Compound & Space group & System & experiment & Theory & Remark & Calculated electronic band gap [eV] \\
\hline
Ag$_2$SnSe$_3$(010) & Imm2, orthorhombic & film 6.3 angstroms in thickness & bulk Ag2SnSe3 (phase not stated): band gap 0.81 eV (293 K, photoelectric measurements) & r2SCAN & - & 0.33 \\
ThIrSi$_3$(100) & I4mm, tetragonal & film 4.2 angstroms in thickness & bulk ThIrSi3 (tI10, I4mm): band gap 0 eV (a metal, no gap) & TASK & - & 0.00 \\
ZrPtGa$_2$(001) & Pnma, orthorhombic & film 19.7 angstroms in thickness & - & PBEsol & - & 0.00 \\
MoVPt2Se8 & P2 & sheet, 1 layer & - & HSE06 & doubtful: the cells may differ in a second way, such as a distortion that only some of them made, so their differences needn't come from the stated change & 0.36 \\
β-niobium subcarbide(10$\bar{1}$0) & P$\bar{3}$1m, trigonal & film 10.9 angstroms in thickness & bulk NbC0.5 (alloy, orthorhombic): band gap 0 eV (a metal, no gap) & HSE06 & - & 0.00 \\
AgInSn$_3$(001) & C2/m, monoclinic & film 11.6 angstroms in thickness & - & HISS & - & 0.00 \\
YNiAu & P2$_1$/c, monoclinic & - & - & HSE06 & - & 0.00 \\
CuIn2Sb2 & P21/c & (001) surface, 8.4 Å film & - & HISS+SOC & - & 0.00 \\
CdZn$_2$S$_3$(100) & Imm2, orthorhombic & film 5.8 angstroms in thickness & - & HSE06 & - & 3.19 \\
CaFeO3 & Pnma & - & - & PBEsol+DMFT & - & 0.00 \\
Sr$_2$SbNO$_3$ & Cmcm, orthorhombic & - & - & r2SCAN & - & 1.07 \\
YPo & Fm-3m & - & - & r2SCAN+rVV10 & - & 0.00 \\